DFT results

* In₀.₇₅Al₀.₁₂₅Ga₀.₁₂₅As/In₀.₄₃₇₅Al₀.₅Ga₀.₀₆₂₅As on In₀.₃₇₅Al₀.₆₂₅As(001): HSE06 + SOC conduction band discontinuity ΔEc (positive if higher in In₀.₄₃₇₅Al₀.₅Ga₀.₀₆₂₅As) 0.508 eV, valence band discontinuity ΔEv (positive if higher in In₀.₇₅Al₀.₁₂₅Ga₀.₁₂₅As) 0.303 eV, calculated band gap Eg of In₀.₇₅Al₀.₁₂₅Ga₀.₁₂₅As 0.659 eV, calculated band gap Eg of In₀.₄₃₇₅Al₀.₅Ga₀.₀₆₂₅As 1.47 eV
* I41/amd NbBO4(110) on Cmcm TlI(111), fit 3: r2SCAN+rVV10 work of separation 0.304 J/m2, shortest distance across the interface 2.89 Å, interfacial dipole 0.168 eV